W2MoGe2Si4 [Fmm2, orthorhombic] | vdW-DF-cx | D(E) averaged from about 0.4 eV below to about 0.4 eV above E_F 0.163 states/eV per atom
AlTaO4 [I41md, tetragonal], (110) facet, film 6.9 angstroms in thickness | GGA-PBE | electron affinity χ 4.5 eV
InAlTe3 [R-3, rhombohedral], (0001) facet, film 13.0 angstroms in thickness | GGA-PBEsol | mean NN distance 2.816 Å | slab thickness between the outermost nuclei 9.981 Å | shortest interatomic distance d_min 2.759 Å
AlAs | MACE-MPA-0 (machine-learned potential) | aggregate compressional wave velocity V_P 6.054 km s⁻¹ | shear sound speed (polycrystalline) 3.123 km s⁻¹ | Debye temperature (elastic) 364.1 K [measured: longitudinal speed of sound 5.7 km/s (approximate, derived from GaAs/AlAs superlattice line frequencies with elastic model, along growth axis, Raman folded acoustic phonons), Debye temperature 417 K (sphalerite)]